Calculated properties

WC run on indium monophosphide, Re-on-In substitution, 1 of 16 replaced (remark: doubtful: it includes the strain energy of another functional's geometry) finished: substitutional energy = 2.14 eV
DFT-PBEsol run on Co3Cu5 [R-3m], (11-20) surface, 3.7 Å film finished: density of electronic states g(E) within roughly 0.2 eV on either side of the Fermi level = 0.837 states/eV per atom, largest local magnetic moment (spin contribution) = 1.871 μB
r2SCAN+D3(BJ) run on Hf₅S₂Se₆Te₂ [P3m1], neutral Te monovacancy (site 2 of 2), 45 atoms per supercell, pure elements as reference finished: defect formation energy = 2.99 eV
MACE-MPA-0+D3(BJ) (machine-learned potential) run on Ca₂LaInSe₃S [Pm] finished: volume = 26.8 A^3/atom
DFT-PBEsol run on (010) TiNi₂CuAl₂ surface [Amm2], 4.2 Å thick finished: density of electronic states g(E) within roughly 0.2 eV on either side of the Fermi level = 0.923 states/eV per atom
DFT-PBEsol run on YRu₂GeP [I4mm], Ni-on-Ru substitution, 1 of 10 replaced finished: substitutional energy = 0.30 eV
BEEF-vdW run on (101̄0) K₄ZnSb₂ surface [R3̄m], 8.6 Å thick finished: electron affinity = 2.43 eV
r2SCAN+SOC run on Sr₃BiS₄ [I4/mmm], neutral S monovacancy (next to 1 Bi and 5 Sr), 32 atoms per supercell, pure elements as reference (remark: doubtful: it includes the strain energy of another functional's geometry) finished: defect formation energy = 3.30 eV
optPBE-vdW run on alpha-TeVO4 [P21/c], (001) surface, 18.1 Å film finished: valence band maximum below the vacuum level = 4.84 eV
rev-vdW-DF2 run on La₈Sn₅P [I4̄], neutral Sn self-interstitial, supercell of 28 atoms finished: density of electronic states g(E) within roughly 0.4 eV on either side of the Fermi level = 0.754 states/eV per atom
DFT-HSE06 run on FePt₂Ni [P4/mmm], In-on-Fe substitution, 1 of 8 replaced (remark: doubtful: the run may have ended in a false, metastable or unconverged electronic or spin state) finished: density of electronic states g(E) within roughly 0.4 eV on either side of the Fermi level = 0.255 states/eV per atom, DOS spin polarization near E_F = -29.36 %
DFT-HSE06 run on NbGaF₆, (001) thin film, around 13 Å in thickness, indices relative to the ordered structure's axes, outermost F exchanged for Cl finished: valence band maximum below the vacuum level = 7.78 eV
DFT-r2SCAN run on CrB-type ScSi [Cmcm], Be substituting for Si, 1 in 14 finished: lattice constant a = 3.986 Å, b lattice parameter = 9.880 Å, c-axis length = 3.662 Å, average of the 2 shortest interatomic distances from the doping site = 2.257 Å, relative change in volume per atom = -0.303 %
DFT-r2SCAN run on RuB, (10-10) film, about 12 Å thick finished: work function = 5.11 eV
rVV10 run on 1T-platinum disulphide, Sb-on-S substitution, 1 of 18 replaced (remark: doubtful) finished: total magnetization of the cell = 0.382 μB, largest local magnetic moment (spin contribution) = 0.046 μB
rev-vdW-DF2 run on Mg3In2SnO8 [Cm], neutral Li interstitial, 28-atom cell, from the pure elements (remark: doubtful: it includes the strain energy of another functional's geometry) finished: defect formation energy = -0.24 eV
DFT-r2SCAN run on HfZr3Ti4Ge4 [Amm2] finished: formation energy = -0.78 eV atom⁻¹
HISS run on HfIn₂, (010) thin film, approx. thickness 14 Å, Al instead of the outermost In finished: density of electronic states g(E) within roughly 0.2 eV on either side of the Fermi level = 0.272 states/eV per atom
DFT-PBEsol run on Y₃Te₂S₂ [P1̄], neutral Y monovacancy (next to 3 S and 3 Te), supercell of 35 atoms (remark: doubtful: it relaxed to a cell whose proportions differ from the given one's by over 8%) finished: density of electronic states g(E) within roughly 0.4 eV on either side of the Fermi level = 0.195 states/eV per atom
rev-vdW-DF2 run on LaRhIn [P31m], neutral antisite La on the In sublattice, supercell of 27 atoms finished: density of electronic states g(E) within roughly 0.4 eV on either side of the Fermi level = 0.711 states/eV per atom
DFT (LDA) run on SrAu2SnSe4 [I222], (100) surface, 10.2 Å film (remark: doubtful: it includes the strain energy of another functional's geometry) finished: surface energy = 0.74 J m-2
r2SCAN+rVV10 run on B2 RuAl [Pm-3m], Pb substituting for Ru, 1 in 16 finished: density of electronic states g(E) within roughly 0.4 eV on either side of the Fermi level = 0.581 states/eV per atom
DFT-HSE06 run on Y₂CoPdC [P4/mmm], Cd-on-Pd substitution, 1 of 6 replaced finished: density of electronic states g(E) within roughly 0.4 eV on either side of the Fermi level = 0.352 states/eV per atom
DFT-r2SCAN run on MnRh₂Pd₆ [C2/m] (remark: not the ground state) finished: lattice constant a = 11.62 Å, b lattice parameter = 3.884 Å, c-axis length = 6.146 Å, density = 11.34 g cm⁻³, average distance from each atom to its closest neighbor = 2.699 Å, β (conventional cell) = 108.2 °